Simulation summary

[DFT-r2SCAN] tetragonal Cu₄Ag₂Ni (I4mm): formation energy per atom = 0.08 eV atom⁻¹
[DFT-r2SCAN] monoclinic ZrLi₂Na₂S₂O₂ (C2/m): formation energy per atom = -2.04 eV atom⁻¹
[r2SCAN+D3(BJ)] orthorhombic Zn₂Cd₂MgS₅ (Imm2) (remark: doubtful: it includes the strain energy of another functional's geometry): formation energy per atom = -1.08 eV atom⁻¹
[DFT-PBEsol] hexagonal RhLa₂As₂ (P6₃/mmc): formation energy per atom = -1.25 eV atom⁻¹
[r2SCAN+D3(BJ)-ATM] orthorhombic GaInS₂Se (Cmc2₁): formation energy per atom = -0.82 eV atom⁻¹
[PET-OMAD-S (machine-learned potential)] orthorhombic Au₂CuPt₂Ba (Cccm): formation energy per atom = -0.35 eV atom⁻¹
[DFT-r2SCAN] rhombohedral Tl₂LaNaI₆ (R3): formation energy per atom = -1.43 eV atom⁻¹
[DFT-PBEsol] orthorhombic CuFr₄Br₃ (Cmmm): formation energy per atom = -1.18 eV atom⁻¹
[DFT-r2SCAN] monoclinic Zn₂Cu₄Ge₂SeS₃Te₄ (Cm): formation energy per atom = -0.33 eV atom⁻¹
[WC] hexagonal dihafnium silicide (P6̄2m) (remark: doubtful: it includes the strain energy of another functional's geometry): formation energy per atom = -0.69 eV atom⁻¹; vs experiment: Hf2Si (I4/mcm): formation enthalpy -190 kJ/mol, or -0.65 eV/atom (298 K)
[DFT (LDA)] monoclinic NiCoZr₂ (P2₁/m) (remark: doubtful: it includes the strain energy of another functional's geometry): formation energy per atom = -0.40 eV atom⁻¹
[PET-OMat-S (machine-learned potential)] tetragonal SnGa₂In (P4/nmm): formation energy per atom = 0.02 eV atom⁻¹
[RPA@r2SCAN] D1a Ni₄W: formation energy per atom = -0.03 eV atom⁻¹
[DFT-HSE06] monoclinic Pt₆Hf₄Cd₃Mg (Pm): formation energy per atom = -0.87 eV atom⁻¹
[DFT-r2SCAN] cubic AlCuCoRu (F4̄3m) (remark: doubtful: it includes the strain energy of another functional's geometry): formation energy per atom = -0.09 eV atom⁻¹
[DFT-r2SCAN] MnFeCo4Ni8 (Cm): formation energy per atom = 0.01 eV atom⁻¹